HfSiO4 (space group I4_1/amd), complex of P at the Si position and Y at the Hf position, ground-state structure at each charge state q by HSE06 (remark: the supercell may bias an open shell's anisotropy; it may have changed its form; not checked against measurements) => change in formation energy at -2% biaxial strain in the (001) plane (charge +1, Fermi level at the valence band top) 377 meV